Calculated properties

## WMoGe2Si2 (Amm2), (010) surface, 6.9 Å film
HISS results
E_vac − EF: 4.45 eV

## (100)-oriented monoclinic AlGa4In surface (C2/m), 10.2 Å film
DFT-HSE06 results
E_vac − EF: 4.13 eV

## Ce2Ru2Al, (010) film, about 10 Å thick, with La for the outermost Ce
DFT-PBEsol results
E_vac − EF: 2.45 eV

## W3Al8, (100) film, about 13 Å thick ({320} on the underlying tetragonal axes), with Ti for the outermost Al
DFT-PBEsol results
E_vac − EF: 3.63 eV

## (100)-oriented tetragonal Ni2PtZr2 surface (P4/mbm), 6.9 Å film
DFT-HSE06 results
E_vac − EF: 3.50 eV

## (100)-oriented tetragonal Al2Ga3N2P3 surface (I-4m2), 5.4 Å film
vdW-DF3-opt2 results
E_vac − EF: 4.92 eV

## (10-10)-oriented rhombohedral Pt5W surface (R32), 6.9 Å film
DFT-HSE06 results
E_vac − EF: 5.13 eV

## (110)-oriented orthorhombic AlTi3O surface (Cmcm), 8.7 Å film
DFT-PBEsol results
E_vac − EF: 3.51 eV